Computed values

* GaAlPSb [P3m1, #156], (112̄0) surface, 12.3 Å thick film: DFT (PBEsol) EA 4.07 eV